Calculated properties

crystal  case  functional  remark  result
Pca2₁ Hf0.5Zr0.5O2 with 12.5% Ce on the cation sites  coherently strained (001) film, +2% biaxial, disorder represented by one Hf14Zr14Ce4O64 quasirandom cell, single ferroelectric domain, 1-axis long, 3-axis parallel to the fluorite-referenced polarization  r²SCAN  not checked against measurements  C11 182 GPa; C22 349 GPa; C33 340 GPa; C23 110 GPa; C13 53 GPa; C12 55 GPa
melt-quenched amorphous InGaZnO4 (quench rate 270 K/ps)  O atom (bonded to 3 Ga and 1 Zn; to 2 Ga without the defect; 3.39 Å from the defect) at an O vacancy holding one H (charge -1; as H on metal; the missing O was bonded to 1 In and 2 Ga; nearest metals Ga at 1.7 Å, Ga at 1.8 Å, In at 2.5 Å, Ga at 3.4 Å and Zn at 3.4 Å)  HSE06 on r2SCAN geometries  such values missed their lab check; a learned potential made the glass; metals trap two of the electrons, and in HSE06 such forms are almost never as stable as charge +1; includes a lasting rearrangement of the glass; the sign means little, as η is near 1  ¹⁷O C_Q -4.52 MHz
gas-phase reaction Hf(iBu)4 → Hf(iBu)3 + iBu  -  r2SCAN-D4//PBE0-D3(BJ)  not checked against measurements  bond dissociation enthalpy, ΔH_298 304.3 kJ/mol
CH2C(CH)CH2/Ru(10-11)  -  r2SCAN+rVV10//rev-vdW-DF2  the same calculation in rev-vdW-DF2 missed its lab check  formation energy (reference species: CH4(g), H2(g)) 2.80 eV